Computed values

non-crystalline In–Ge–Te (15 at.% In, 15 at.% Ge and 70 at.% Te) | r²SCAN (remark: a learned potential made the glass) | static relative permittivity εr: 30.3
non-crystalline AlGaZnMgOx (Al:Ga:Zn:Mg = 40:30:20:10) | r²SCAN (remark: a learned potential made the glass) | static relative permittivity εr: 9.20
non-crystalline Zr-Hf-Y-O-N (cation ratio Zr:Hf:Y = 59:27:14, N/(N+O) = 0.5) | r2SCAN with HSE06's shift (remark: a learned potential made the glass) | theoretical E_Tauc: 3.08 eV | index of refraction at 633 nm: 2.553
non-crystalline Si–Te (16 at.% Si and 84 at.% Te) | r2SCAN with HSE06's shift (remark: a learned potential made the glass) | index of refraction at 1550 nm: 4.137
amorphous Ta62Sr21Nb17 oxide | r2SCAN+rVV10 (remark: a learned potential made the glass) | mass per unit volume: 6.573 g/cc | Young's modulus (Y): 79.9 GPa | average cation coordination: 6.00 | average bond length: 2.124 Å | formation energy E_f: -3.09 eV atom⁻¹
non-crystalline SiPYOx (Si:P:Y = 71:18:11) | r²SCAN (remark: a learned potential made the glass) | static relative permittivity εr: 5.10
non-crystalline TiNbTaTeOx (Ti:Nb:Ta:Te = 32:26:11:31) | r²SCAN (remark: a learned potential made the glass) | static relative permittivity εr: 25.1
amorphous Sn52Zn43In5 oxide | r²SCAN (remark: a learned potential made the glass) | static relative permittivity εr: 14.4
non-crystalline TaAlWTiOx (Ta:Al:W:Ti = 54:21:19:6) | r²SCAN (remark: a learned potential made the glass) | static relative permittivity εr: 13.9
non-crystalline tin indium oxide (Sn₀.₅₇In₀.₄₃O₁.₇₈₅) | r2SCAN+rVV10 (remark: a learned potential made the glass) | mass per unit volume: 6.646 g/cc | Young's modulus (Y): 120 GPa | average cation coordination: 5.73 | average bond length: 2.101 Å | formation energy E_f: -1.76 eV atom⁻¹
non-crystalline Ge–Te–Se (32 at.% Ge, 38 at.% Te and 30 at.% Se) | r2SCAN+rVV10 (remark: a learned potential made the glass) | mass per unit volume: 4.851 g/cc | Young's modulus (Y): 19.0 GPa | mean coordination number ⟨r⟩: 2.69 | average bond length: 2.534 Å | formation energy E_f: -0.0525 eV atom⁻¹
amorphous Ge49S51 | r2SCAN with HSE06's shift (remark: a learned potential made the glass) | index of refraction at 1550 nm: 3.155
non-crystalline HfZrLaOx (Hf:Zr:La = 82:10:8) | r2SCAN with HSE06's shift (remark: a learned potential made the glass) | theoretical E_Tauc: 5.41 eV | index of refraction at 633 nm: 2.099
non-crystalline In-doped Ga₂O₃ (7 cation % In) | r2SCAN with HSE06's shift (remark: a learned potential made the glass) | index of refraction at 633 nm: 1.909
non-crystalline Si–Se–S (40 at.% Si, 52 at.% Se and 8 at.% S) | r²SCAN (remark: a learned potential made the glass) | static relative permittivity εr: 6.80
non-crystalline Si-Y-Ca-O-N (cation ratio Si:Y:Ca = 78:16:6, N/(N+O) = 0.59) | r2SCAN+rVV10 (remark: a learned potential made the glass) | mass per unit volume: 3.334 g/cc | Young's modulus (Y): 161 GPa | average cation coordination: 4.59 | average bond length: 1.928 Å | formation energy E_f: -1.98 eV atom⁻¹
amorphous Hf66Al18Y16 oxide | r2SCAN+rVV10 (remark: a learned potential made the glass) | mass per unit volume: 8.035 g/cc | Young's modulus (Y): 148 GPa | average cation coordination: 6.21 | average bond length: 2.107 Å | formation energy E_f: -3.69 eV atom⁻¹
amorphous Si87N13 at 2.555 g/cm³ | r2SCAN+rVV10 (remark: a learned potential made the glass) | Young's modulus (Y): 131 GPa | average bond length: 2.230 Å | formation energy E_f: 0.0480 eV atom⁻¹ | hydrostatic stress (compression positive): 1.9 GPa
non-crystalline Ge–Se–S (19 at.% Ge, 49 at.% Se and 32 at.% S) | r²SCAN (remark: a learned potential made the glass) | static relative permittivity εr: 6.51
non-crystalline SnInSiOx (Sn:In:Si = 51:29:20) | r2SCAN with HSE06's shift (remark: a learned potential made the glass) | theoretical E_Tauc: 2.69 eV | index of refraction at 633 nm: 1.951
a-Fe–Ni–P–C (62 at.% Fe, 21 at.% Ni, 10 at.% P and 7 at.% C) | r²SCAN (remark: a learned potential made the glass) | mass per unit volume: 7.477 g/cc | mean coordination number ⟨r⟩: 12.1 | average bond length: 2.526 Å | formation energy E_f: 0.0200 eV atom⁻¹
amorphous In20Ge17Te63 | r2SCAN+rVV10 (remark: a learned potential made the glass) | mass per unit volume: 5.653 g/cc | Young's modulus (Y): 24.9 GPa | mean coordination number ⟨r⟩: 3.03 | average bond length: 2.801 Å | formation energy E_f: -0.132 eV atom⁻¹
amorphous Zr62Hf38 oxynitride with 43% N | r2SCAN+rVV10 (remark: a learned potential made the glass) | mass per unit volume: 7.276 g/cc | Young's modulus (Y): 156 GPa | average cation coordination: 6.08 | average bond length: 2.152 Å | formation energy E_f: -2.78 eV atom⁻¹
amorphous C56H26Si10B8 at 2.623 g/cm³ | r2SCAN+rVV10 (remark: a learned potential made the glass) | Young's modulus (Y): 295 GPa | average bond length: 1.650 Å | formation energy E_f: 0.343 eV atom⁻¹ | hydrostatic stress (compression positive): 16 GPa